compound & space group & case & functional & remark & result \\
\hline
NiNbGe2 & P4/nmm & neutral Ni interstitial, 32-atom cell & GGA-PBEsol & doubtful: the average over energy may be far from the value at the Fermi level itself, and can even change the other way & mean density of states in a window of roughly ±0.4 eV centred on E$_{F}$ 0.597 states/eV per atom \\
Mn6Co6WGe5 & P-62m & far pair & HSE & - & mean density of states in a window of roughly ±0.4 eV centred on E$_{F}$ 0.302 states/eV per atom; spin polarization P close to the Fermi level -25.51 %; maximum local spin moment 3.700 μ_B \\
TiTaFeCo & F$\bar{4}$3m, No. 216 & neutral $\mathrm{Ta_{Fe}}$ defect, 32-atom supercell & GGA-PBEsol & - & mean density of states in a window of roughly ±0.4 eV centred on E$_{F}$ 0.918 states/eV per atom; spin polarization P close to the Fermi level 22.46 %; maximum local spin moment 0.933 μ_B \\
phi-AgIn$_{2}$ & - & $\mathrm{Co_{Ag}}$ defect, 1 out of 8 & GGA-PBEsol & doubtful: the k-mesh, or the interpolation on it, may be too coarse & mean density of states in a window of roughly ±0.4 eV centred on E$_{F}$ 0.423 states/eV per atom \\
YZrN2 & P4/mmm & In substituting for Y, 1 in 8 & DFT-LDA & - & mean density of states in a window of roughly ±0.4 eV centred on E$_{F}$ 0.226 states/eV per atom \\
C14 TaCo2 & P63/mmc & - & GGA-PBEsol & - & mean density of states in a window of roughly ±0.4 eV centred on E$_{F}$ 1.414 states/eV per atom; maximum local spin moment 0.000 μ_B; spin polarization P close to the Fermi level -0.21 % \\
CaNb$_{2}$Ir$_{2}$ & I4/mmm, No. 139 & - & HISS & - & mean density of states in a window of roughly ±0.4 eV centred on E$_{F}$ 0.363 states/eV per atom \\
TiAuIn$_{2}$ & P4/mmm, No. 123 & $\mathrm{Al_{In}}$ defect, 1 out of 16 & r²SCAN & - & mean density of states in a window of roughly ±0.4 eV centred on E$_{F}$ 0.523 states/eV per atom \\
dizirconium silicide (Zr$_{2}$Si) & I4/mcm, No. 140 & $\mathrm{Na_{Si}}$ defect, 12.5% Na-doped & GGA-PBEsol & - & mean density of states in a window of roughly ±0.4 eV centred on E$_{F}$ 0.678 states/eV per atom \\
Ta$_{2}$Mo$_{2}$Se$_{7}$Te & Pm, No. 6 & neutral $\mathrm{Mo_{Ta}}$ defect (next to 4 Se and 2 Te), 24-atom supercell & DFT-LDA & - & mean density of states in a window of roughly ±0.4 eV centred on E$_{F}$ 0.520 states/eV per atom \\
La2Zn7Ga & P-4m2 & - & HSE & - & mean density of states in a window of roughly ±0.4 eV centred on E$_{F}$ 0.462 states/eV per atom \\
PdPb$_{2}$ & I4/mcm, No. 140 & - & GGA-PBEsol & - & mean density of states in a window of roughly ±0.4 eV centred on E$_{F}$ 0.457 states/eV per atom; Voigt–Reuss–Hill shear modulus 22.16 GPa; Young's modulus (Voigt–Reuss–Hill average) 60.88 GPa; elastic stiffness c11 119.5 GPa; elastic stiffness c12 63.57 GPa; elastic stiffness c13 59.77 GPa \\
VNi$_{6}$Si & P4/mmm, No. 123 & $\mathrm{Pt_{Ni}}$ defect (next to 8 Ni and 4 Si), 8.33% Pt-doped & GGA-PBEsol & doubtful: the average over energy may be far from the value at the Fermi level itself, and can even change the other way & mean density of states in a window of roughly ±0.4 eV centred on E$_{F}$ 0.848 states/eV per atom \\
Ag$_{3}$Br$_{2}$Cl$_{3}$ & Cm, No. 8 & - & GGA-PBEsol & - & mean density of states in a window of roughly ±0.4 eV centred on E$_{F}$ 0.400 states/eV per atom; mixing enthalpy with respect to C2/m Ag$_{3}$Cl$_{5}$ and C2/m Ag$_{3}$Br$_{5}$ -0.051 meV/atom \\
NbFe$_{2}$ & Fd$\bar{3}$m, No. 227 & $\mathrm{Mo_{Fe}}$ defect, 1 out of 16 & HSEsol & - & mean density of states in a window of roughly ±0.4 eV centred on E$_{F}$ 0.609 states/eV per atom; spin polarization P close to the Fermi level 40.86 %; net μ$_{spin}$ per cell 37.05 μ_B; maximum local spin moment 2.880 μ_B \\
HfZrTiTeSe$_{5}$ & Cm, No. 8 & - & DFT-LDA & - & mean density of states in a window of roughly ±0.4 eV centred on E$_{F}$ 0.308 states/eV per atom \\
La$_{3}$Au$_{2}$Ag$_{3}$ & P31m, No. 157 & $\mathrm{Pd_{Au}}$ defect, 1 out of 6 & HSEsol & - & mean density of states in a window of roughly ±0.4 eV centred on E$_{F}$ 0.606 states/eV per atom \\
ScMnFe$_{2}$C & P4/mmm, No. 123 & $\mathrm{Si_{C}}$ defect, 1 out of 8 & HSEsol & - & mean density of states in a window of roughly ±0.4 eV centred on E$_{F}$ 0.340 states/eV per atom; spin polarization P close to the Fermi level -16.73 %; net μ$_{spin}$ per cell 34.01 μ_B; maximum local spin moment 3.202 μ_B \\
Pd$_{3}$Pt$_{2}$NiGe$_{3}$ & Pm, No. 6 & $\mathrm{Ir_{Pt}}$ defect (4-fold site), 1 out of 8 & HSE & - & mean density of states in a window of roughly ±0.4 eV centred on E$_{F}$ 0.215 states/eV per atom \\
KTlAu$_{2}$Te$_{2}$ & P$\bar{3}$m1, No. 164 & - & optB88-vdW & - & mean density of states in a window of roughly ±0.4 eV centred on E$_{F}$ 0.057 states/eV per atom \\
Cu$_{2}$Sb$_{2}$Se$_{5}$ & - & two-dimensional (2D) nanosheet & r²SCAN & - & mean density of states in a window of roughly ±0.4 eV centred on E$_{F}$ 0.537 states/eV per atom \\
SnSb$_{3}$ & R$\bar{3}$m, No. 166 & $\mathrm{Si_{Sb}}$ defect, 1 out of 24 & GGA-PBEsol & - & mean density of states in a window of roughly ±0.4 eV centred on E$_{F}$ 0.403 states/eV per atom \\
BaCuSi & P$\bar{6}$m2, No. 187 & $\mathrm{Mn_{Cu}}$ defect, 1 out of 12 & GGA-PBEsol & - & mean density of states in a window of roughly ±0.4 eV centred on E$_{F}$ 0.713 states/eV per atom; spin polarization P close to the Fermi level 3.69 %; net μ$_{spin}$ per cell 3.8 μ_B; maximum local spin moment 3.309 μ_B \\
MgZr$_{2}$Pt$_{2}$ & P4/mbm, No. 127 & neutral $\mathrm{V_{Zr}}$ defect, 30-atom supercell & r2SCAN+SOC & - & mean density of states in a window of roughly ±0.4 eV centred on E$_{F}$ 0.660 states/eV per atom \\
Y$_{9}$Sn$_{3}$PTe$_{5}$ & C2, No. 5 & near pair & r²SCAN & - & mean density of states in a window of roughly ±0.4 eV centred on E$_{F}$ 0.260 states/eV per atom \\
TiIrCoAl & P4mm, No. 99 & $\mathrm{Ni_{Ir}}$ defect, 1 out of 8 & rVV10 & - & mean density of states in a window of roughly ±0.4 eV centred on E$_{F}$ 0.747 states/eV per atom \\
Sc$_{25}$Cd$_{2}$N$_{27}$ & I4/mmm, No. 139 & middle dopant pair & r2SCAN+rVV10 & - & mean density of states in a window of roughly ±0.4 eV centred on E$_{F}$ 0.177 states/eV per atom \\
Ti4AgCu3Al4 & Amm2 & neutral Al-on-Ti antisite (next to 1 Ag, 5 Al, 6 Cu and 4 Ti), 36-atom cell & vdW-DF & - & mean density of states in a window of roughly ±0.4 eV centred on E$_{F}$ 0.793 states/eV per atom; spin polarization P close to the Fermi level -5.34 %; maximum local spin moment 1.006 μ_B \\
LuFe$_{2}$ & P6$_{3}$/mmc, No. 194 & $\mathrm{Ti_{Lu}}$ defect, 25% Ti-doped & r²SCAN & doubtful & mean density of states in a window of roughly ±0.4 eV centred on E$_{F}$ 0.764 states/eV per atom; spin polarization P close to the Fermi level -47.67 %; net μ$_{spin}$ per cell 13.98 μ_B; maximum local spin moment 2.543 μ_B \\
TiW$_{6}$ & R$\bar{3}$m, No. 166 & $\mathrm{Sc_{Ti}}$ defect, 1 out of 4 & r²SCAN & - & mean density of states in a window of roughly ±0.4 eV centred on E$_{F}$ 0.489 states/eV per atom \\
Sc$_{3}$NiAu$_{2}$ & P4/mmm, No. 123 & $\mathrm{Pt_{Ni}}$ defect, 1 out of 4 & r2SCAN+rVV10 & - & mean density of states in a window of roughly ±0.4 eV centred on E$_{F}$ 0.685 states/eV per atom \\
MgZr$_{4}$N$_{5}$ & I4/m, No. 87 & - & MS-B86bl & - & mean density of states in a window of roughly ±0.4 eV centred on E$_{F}$ 0.217 states/eV per atom \\